First-principles data

Mn3Ga4 (R-3m) was studied in DFT (PBEsol), where its net magnetic moment μ equals 1.04 Bohr magnetons per atom.